Simulation summary

[r2SCAN meta-GGA] Be₃TaN₃ (beryllium tantalum nitride) (P6₃/mmc): atomic volume = 7.9 Å³ per atom
[r2SCAN+rVV10] Rb2Ba2Te3 (P213): atomic volume = 41.0 Å³ per atom
[r2SCAN meta-GGA] Fe₈Co₂Si (iron cobalt silicide) (C2/m): atomic volume = 11.5 Å³ per atom
[r2SCAN meta-GGA] intermetallic Nd₁₂ScMg₄₅ (R3m): atomic volume = 25.9 Å³ per atom